Calculated properties

[LDA] Ta2Se (space group No. 129), neutral B interstitial defect (B_i), 24-atom cell: density of states N(E) averaged over approximately EF ± 0.4 eV = 0.564 states/eV per atom
[PBE+D3(BJ)] ZrTe2 (space group P-3m1), neutral Te interstitial, 27-atom cell: density of states N(E) averaged over approximately EF ± 0.4 eV = 0.464 states/eV per atom
[WC] AuZn (space group No. 166): density of states N(E) averaged over approximately EF ± 0.4 eV = 0.296 states/eV per atom
[r²SCAN] HfZr2N3 (space group No. 139), O substituting for N (ON) (next to 1 Hf and 5 Zr), 1 in 15: density of states N(E) averaged over approximately EF ± 0.4 eV = 0.302 states/eV per atom
[LDA] mitrofanovite Pt3Te4: density of states N(E) averaged over approximately EF ± 0.4 eV = 0.332 states/eV per atom
[r2SCAN+D3(BJ)] zirconium trichloride (space group No. 193) (remark: doubtful): density of states N(E) averaged over approximately EF ± 0.4 eV = 0.498 states/eV per atom
[GGA-PBEsol] MgHf2N3I (space group No. 123), Bi substituting for Mg (BiMg), 1 in 4: density of states N(E) averaged over approximately EF ± 0.4 eV = 0.253 states/eV per atom
[GGA-PBE] InAl5As6 (space group No. 164): density of states N(E) averaged over approximately EF ± 0.4 eV = 0.292 states/eV per atom
[BLYP] Nb2CSn MAX phase, P substituting for C (PC), 1 in 8: density of states N(E) averaged over approximately EF ± 0.4 eV = 0.517 states/eV per atom
[GGA-PBE] Co6PdPtSi8 (space group R3): density of states N(E) averaged over approximately EF ± 0.4 eV = 0.367 states/eV per atom, mixing enthalpy with respect to R3 Co3PdSi4 and R3 Co3PtSi4 = -0.409 meV atom⁻¹
[GGA-PBEsol] ordered Hf0.5Ti0.5Si2 (space group No. 13): density of states N(E) averaged over approximately EF ± 0.4 eV = 0.338 states/eV per atom
[AM05] Sc2PCl3 (space group P4/mmm), Se substituting for P, 1 in 4: density of states N(E) averaged over approximately EF ± 0.4 eV = 0.228 states/eV per atom
[LDA] TaMoCo6 (space group P-6m2), neutral Co vacancy (site 2 of 2), 24-atom cell: density of states N(E) averaged over approximately EF ± 0.4 eV = 1.021 states/eV per atom
[rSCAN] ordered Sn0.25Ge0.75 (space group No. 9): density of states N(E) averaged over approximately EF ± 0.4 eV = 0.176 states/eV per atom
[rev-vdW-DF2] HfTaTe4 (space group No. 164), Bi substituting for Hf (BiHf), 1 in 4: density of states N(E) averaged over approximately EF ± 0.4 eV = 0.486 states/eV per atom
[rev-vdW-DF2] Li2RhPtGa4 (space group No. 166), under +2% of biaxial strain in the (0001) plane ({111} on the underlying cubic axes): density of states N(E) averaged over approximately EF ± 0.4 eV = 0.328 states/eV per atom
[PBE+D3] Mg2AgZn (space group No. 225): density of states N(E) averaged over approximately EF ± 0.4 eV = 0.265 states/eV per atom
[WC] TaSiC2 (space group No. 160): density of states N(E) averaged over approximately EF ± 0.4 eV = 0.344 states/eV per atom
[r2SCAN+D3(BJ)-ATM] ReMo3S3Se2Te3 (space group No. 8): density of states N(E) averaged over approximately EF ± 0.4 eV = 0.216 states/eV per atom
[r2SCAN+SOC] ThGeTe (space group I4/mmm), P substituting for Te, 1 in 10: density of states N(E) averaged over approximately EF ± 0.4 eV = 0.248 states/eV per atom
[PBE+D3(BJ)] ordered Cs0.5K0.5BiO3 (space group No. 225): density of states N(E) averaged over approximately EF ± 0.4 eV = 0.474 states/eV per atom, polycrystalline shear modulus in the Voigt-Reuss-Hill approximation = 63.24 GPa, Hill Young's modulus EH = 148.9 GPa, maximum zone-centre vibrational frequency of the computational cell = 534.0 1/cm, Poisson's ratio (Voigt–Reuss–Hill average) = 0.177, polycrystalline longitudinal elastic wave velocity vl = 4.857 km s⁻¹
[r2SCAN+rVV10+SOC] WC-type molybdenum monocarbide, neutral N interstitial defect (N_i), 36-atom cell: density of states N(E) averaged over approximately EF ± 0.4 eV = 0.207 states/eV per atom
[GGA-PBE] ordered W0.75Mo0.25B2 (space group No. 156): density of states N(E) averaged over approximately EF ± 0.4 eV = 0.289 states/eV per atom
[GGA-PBEsol] h-TiAl2, neutral vacant Al site (VAl) (site 1 of 3), 36-atom cell: density of states N(E) averaged over approximately EF ± 0.4 eV = 0.556 states/eV per atom
[GGA-PBE] Ta5VC6 (space group No. 164), W substituting for Ta (W_Ta) (site 3 of 3), 6.67% W: density of states N(E) averaged over approximately EF ± 0.4 eV = 0.379 states/eV per atom
[rSCAN] fluorite-type Al2Cu, Mn substituting for Cu (MnCu), 1 in 8: density of states N(E) averaged over approximately EF ± 0.4 eV = 0.329 states/eV per atom, spin polarization near EF = -8.04 %, cell spin magnetic moment = 2.37 Bohr magnetons, maximum atom-resolved spin moment = 2.444 Bohr magnetons
[SCAN] ordered Sn0.25Ge0.625Si0.125 (space group No. 156): density of states N(E) averaged over approximately EF ± 0.4 eV = 0.096 states/eV per atom
[r²SCAN] stage-2 LiC12: density of states N(E) averaged over approximately EF ± 0.4 eV = 0.121 states/eV per atom
[PW91] beta-cobalt, Mn at a substitutional site (MnCo), 3.7% Mn: density of states N(E) averaged over approximately EF ± 0.4 eV = 1.249 states/eV per atom, spin polarization near EF = -47.99 %, cell spin magnetic moment = 44.47 Bohr magnetons, maximum atom-resolved spin moment = 2.698 Bohr magnetons
[PBE+D3(BJ)] ordered HfTe0.5Se1.5 (space group No. 156): density of states N(E) averaged over approximately EF ± 0.4 eV = 0.182 states/eV per atom
[optB88-vdW] Hf2CSi (space group No. 31): density of states N(E) averaged over approximately EF ± 0.4 eV = 0.455 states/eV per atom
[GGA-PBEsol] TiAs2 (space group Pnnm): density of states N(E) averaged over approximately EF ± 0.4 eV = 0.291 states/eV per atom